Computed values

* Nb8AsP7 [Cmm2, orthorhombic], at a pressure of 12 GPa: DFT-r2SCAN (remark: without LO-TO splitting) maximum zone-center phonon frequency (no LO-TO splitting) 433 cm⁻¹
* Ga3AlPAs3 [P3m1], -1% biaxial strain in the (0001) plane: PET-OMat-S+D3(BJ) (machine-learned potential) (remark: without LO-TO splitting) maximum zone-center phonon frequency (no LO-TO splitting) 382 cm⁻¹